First-principles data

Calculations on Sr2LaMn2O7 (I4/mmm) with r²SCAN+U yield a lightness in the CIE L*a*b* color space of 42, a CIE 1976 a* coordinate of 5, a b* value of 2 and a chroma in the CIE L*a*b* colour space of 5.
Calculations on Ag2CuS2 (Immm) with r2SCAN yield a lightness in the CIE L*a*b* color space of 60, a CIE 1976 a* coordinate of -5, a b* value of 2 and a chroma in the CIE L*a*b* colour space of 5.
Calculations on Y3MgAgAu2Ga2 (Amm2) with r2SCAN yield a lightness in the CIE L*a*b* color space of 79, a CIE 1976 a* coordinate of 3, a b* value of 0.00 and a chroma in the CIE L*a*b* colour space of 3.
With r2SCAN, we obtain for Y6SnP3S2 (C2/m) a lightness in the CIE L*a*b* color space of 59, a CIE 1976 a* coordinate of 2, a b* value of -7 and a chroma in the CIE L*a*b* colour space of 7.
With r2SCAN, we obtain for Ca2CoRh4B4 (Fmmm) a lightness in the CIE L*a*b* color space of 77, a CIE 1976 a* coordinate of 0.00, a b* value of 4 and a chroma in the CIE L*a*b* colour space of 4.
Calculations on Ba2Ag3In4Ga (P-4m2) with r2SCAN yield a lightness in the CIE L*a*b* color space of 81, a CIE 1976 a* coordinate of 4, a b* value of 10 and a chroma in the CIE L*a*b* colour space of 11.
With r2SCAN, we obtain for CaLaAu2 (Amm2) a lightness in the CIE L*a*b* color space of 78, a CIE 1976 a* coordinate of 4, a b* value of 17 and a chroma in the CIE L*a*b* colour space of 17.
Calculations on ScMg2Rh2 (Cmmm) with r2SCAN yield a lightness in the CIE L*a*b* color space of 79, a CIE 1976 a* coordinate of 3, a b* value of 13 and a chroma in the CIE L*a*b* colour space of 13.
Calculations on Y3Cu5 (Cmcm) with r2SCAN yield a lightness in the CIE L*a*b* color space of 83, a CIE 1976 a* coordinate of 2, a b* value of 16 and a chroma in the CIE L*a*b* colour space of 16.
Calculations on ZrTaNb3 (Cmcm) with r2SCAN yield a lightness in the CIE L*a*b* color space of 75, a CIE 1976 a* coordinate of 6, a b* value of -2 and a chroma in the CIE L*a*b* colour space of 7.
With r2SCAN, we obtain for Ca5MgIn6 (Immm) a lightness in the CIE L*a*b* color space of 82, a CIE 1976 a* coordinate of 6, a b* value of 2 and a chroma in the CIE L*a*b* colour space of 7.
Calculations on Ca2Au9Ga3 (C222) with r2SCAN yield a lightness in the CIE L*a*b* color space of 87, a CIE 1976 a* coordinate of -1, a b* value of 7 and a chroma in the CIE L*a*b* colour space of 7.
With r2SCAN, we obtain for YNi3Cu2 (P6/mmm) a lightness in the CIE L*a*b* color space of 82, a CIE 1976 a* coordinate of 3, a b* value of 7 and a chroma in the CIE L*a*b* colour space of 7.
With r2SCAN, we obtain for TiAlB4 (Immm) a lightness in the CIE L*a*b* color space of 76, a CIE 1976 a* coordinate of -1, a b* value of 7 and a chroma in the CIE L*a*b* colour space of 7.
Calculations on ScMgPt (Pnma) with r2SCAN yield a lightness in the CIE L*a*b* color space of 81, a CIE 1976 a* coordinate of -1, a b* value of 7 and a chroma in the CIE L*a*b* colour space of 7.
Calculations on ScTaRu2 (P4/mmm) with r2SCAN yield a lightness in the CIE L*a*b* color space of 78, a CIE 1976 a* coordinate of -1, a b* value of 2 and a chroma in the CIE L*a*b* colour space of 2.